First-principles data

Compound, System, Functional, Remark, Result
gas-phase reaction Mo(MeCp)(CO)(NO) + C6H5OH → MoH(OC6H5)(MeCp)(CO)(NO), "second reactant: a molecular model of a phenolic hydroxyl; surface modeled: an oxidised carbon mask, or a resist", PW6B95-D3(BJ)//ωB97X-D3(BJ), not checked against measurements; the path may end in a higher isomer of the product, molar reaction enthalpy Δ_rH at T = 298 K -102.9 kJ/mol
the gas-phase ligand exchange Ta(CH3)4Cl + Al(CH3)3 → Ta(CH3)5 + Al(CH3)2Cl, -, ωB97M-V//ωB97X-D3(BJ), not checked against measurements, "molar reaction enthalpy Δ_rH at T = 298 K 15.5 kJ/mol; ΔG_rxn (100 °C, 1 bar) 15.7 kJ/mol; ΔG_rxn (200 °C, 1 bar) 15.0 kJ/mol; ΔG_rxn (300 °C, 1 bar) 14.3 kJ/mol; ΔG_rxn (400 °C, 1 bar) 13.5 kJ/mol"
gas-phase reaction In(OH)2Cl + H2O → In(OH)3 + HCl, -, PW6B95-D3(BJ)//ωB97X-D3(BJ), -, molar reaction enthalpy Δ_rH at T = 298 K 86.5 kJ/mol
gas-phase oxidative addition TaHCp2 + H2O → TaH2Cp2(OH), -, PW6B95-D3(BJ)//ωB97X-D3(BJ), the same calculation in ωB97M-V missed its lab check on transition metals' reaction enthalpies; strong spin-orbit coupling is left out; the path may end in a higher isomer of the product, molar reaction enthalpy Δ_rH at T = 298 K -133.4 kJ/mol
gas-phase protolysis Cu(iPr-amd) + HN(CH3)2 → Cu(N(CH3)2) + HiPr-amd, "HiPr-amd: N,N'-diisopropylacetamidine, iPr-amd: N,N'-diisopropylacetamidinate", PW6B95-D3(BJ)//ωB97X-D3(BJ), the same calculation in ωB97M-V missed its lab check on transition metals' reaction enthalpies, molar reaction enthalpy Δ_rH at T = 298 K 78.8 kJ/mol
"Ti(CH3)Cl3 + SiH3N(CH3)2 → Ti(N(CH3)2)(CH3)Cl2 + SiH3Cl (ligand exchange, gas phase)", -, ωB97M-V//ωB97X-D3(BJ), not checked against measurements, "molar reaction enthalpy Δ_rH at T = 298 K 7.0 kJ/mol; ΔG_rxn (100 °C, 1 bar) 7.2 kJ/mol; ΔG_rxn (200 °C, 1 bar) 7.6 kJ/mol; ΔG_rxn (300 °C, 1 bar) 8.2 kJ/mol; ΔG_rxn (400 °C, 1 bar) 8.7 kJ/mol"
"gas-phase oxidative addition of SiH2Cl2 to Rh(Me-amd)(CO)2, giving Rh(Me-amd)(SiH2Cl)Cl(CO)2", "Me-amd: N,N'-dimethylacetamidinate", r²SCAN-D4//ωB97X-D3(BJ), the same calculation in ωB97M-V missed its lab check on transition metals' reaction enthalpies; the path may end in a higher isomer of the product, molar reaction enthalpy Δ_rH at T = 298 K -4.9 kJ/mol
vapor-phase ligand metathesis of SnCl2 with Ga(CH3)3 giving Sn(CH3)Cl and Ga(CH3)2Cl, -, ωB97M-V//ωB97X-D3(BJ), not checked against measurements, "molar reaction enthalpy Δ_rH at T = 298 K 5.3 kJ/mol; ΔG_rxn (100 °C, 1 bar) 2.3 kJ/mol; ΔG_rxn (200 °C, 1 bar) 1.2 kJ/mol; ΔG_rxn (300 °C, 1 bar) 0.2 kJ/mol; ΔG_rxn (400 °C, 1 bar) -0.9 kJ/mol"
gas-phase reaction Sn(CH3)(NH2)3 + NH3 → Sn(NH2)4 + CH4, -, PBE0-D3(BJ)//ωB97X-D3(BJ), -, molar reaction enthalpy Δ_rH at T = 298 K -21.1 kJ/mol
gas-phase reaction Nb(CH3O)5 + HCOOH → Nb(CH3O)4(HCOO) + CH3OH, -, r²SCAN-D4//ωB97X-D3(BJ), the same calculation in ωB97M-V missed its lab check on transition metals' reaction enthalpies, molar reaction enthalpy Δ_rH at T = 298 K -47.9 kJ/mol
Si(CH2)(CH3)3 + CH4 abstraction channel of the gas-phase Si(CH3)4 + CH3 reaction, -, CCSD(T)//ωB97X-D3(BJ), -, molar reaction enthalpy Δ_rH at T = 298 K -13.7 kJ/mol
ligand-exchange channel leading from SiH(CH3)2(N(CH3)2) + AlH3 to SiH2(CH3)(N(CH3)2) + AlH2(CH3) in the gas phase, -, ωB97M-V//ωB97X-D3(BJ), not checked against measurements, "molar reaction enthalpy Δ_rH at T = 298 K 3.5 kJ/mol; ΔG_rxn (100 °C, 1 bar) -4.7 kJ/mol; ΔG_rxn (200 °C, 1 bar) -6.5 kJ/mol; ΔG_rxn (300 °C, 1 bar) -8.2 kJ/mol; ΔG_rxn (400 °C, 1 bar) -9.9 kJ/mol"